Calculated properties

r²SCAN+rVV10 gives NbTiMo2Si4 (space group Pm) (remark: doubtful: it includes the strain energy of another functional's geometry) a formation energy from the elements of -0.48 eV per atom. rMS-RPBEl gives SrAgCuSi2 (space group I-4m2) a formation energy from the elements of -0.25 eV per atom. r²SCAN gives ZrMnPt (space group P4/nmm) (remark: not the ground state) a formation energy from the elements of -0.60 eV per atom. HSE06 gives Y3As2Bi (space group P-3m1) a formation energy from the elements of -1.57 eV per atom. optB88-vdW predicts that Ti6Hf2NbIn3 (space group Cmmm) (remark: doubtful: it includes the strain energy of another functional's geometry) has a formation energy from the elements of -0.10 eV per atom. MACE-MPA-0 (machine-learned potential) predicts that CsKIn2Cl6 (space group R3) has a formation energy from the elements of -1.56 eV per atom. BEEF-vdW predicts that ScNb2Al (space group P4/mmm) has a formation energy from the elements of -0.15 eV per atom. HSE06 gives MgMo2Au3 (space group P4/mmm) a formation energy from the elements of 0.14 eV per atom. HSE06 predicts that PbSnSSe (space group Cm) has a formation energy from the elements of -0.48 eV per atom. r²SCAN+D3(BJ) predicts that MgHg3O4 (space group Cmmm) (remark: doubtful: it includes the strain energy of another functional's geometry) has a formation energy from the elements of -0.91 eV per atom. PET-OMat-S (machine-learned potential) predicts that Ga4AlAs5 (space group Imm2) has a formation energy from the elements of -0.36 eV per atom. PBEsol predicts that copper tantalum nitride (space group R-3m) has a formation energy from the elements of -0.41 eV per atom. HSE06 gives Pb3CdSnTe5 (space group R3m) (remark: doubtful: it includes the strain energy of another functional's geometry) a formation energy from the elements of -0.40 eV per atom. rVV10 gives Ca2Ge4As3P (space group Pm) a formation energy from the elements of -0.45 eV per atom. HSE06 predicts that Sr4SeTeS2 (space group Cmmm) has a formation energy from the elements of -2.16 eV per atom. PBEsol predicts that SrLaTi2O6 (space group I-42m) has a formation energy from the elements of -3.32 eV per atom. rSCAN gives Hf3VN (space group Pm-3m) a formation energy from the elements of -0.73 eV per atom. r²SCAN predicts that BaWSe4 (space group I41/amd) has a formation energy from the elements of -1.03 eV per atom. PET-OMat-S (machine-learned potential) gives MgGa2GeN4 (space group I-42m) a formation energy from the elements of -0.55 eV per atom. r²SCAN+rVV10 gives InGaSSe (space group C2/m) a formation energy from the elements of -0.64 eV per atom. r²SCAN predicts that ordered Sn0.5Ge0.25Si0.25 (space group I-42d) has a formation energy from the elements of 0.09 eV per atom. MACE-MPA-0 (machine-learned potential) gives K3NbO4 (space group Imm2) a formation energy from the elements of -2.20 eV per atom. HSE06 gives sodium tetraselenophosphate (space group Pmn21) a formation energy from the elements of -0.80 eV per atom. LDA predicts that SrZnAsI (space group R-3m) (remark: doubtful: it includes the strain energy of another functional's geometry) has a formation energy from the elements of -1.14 eV per atom.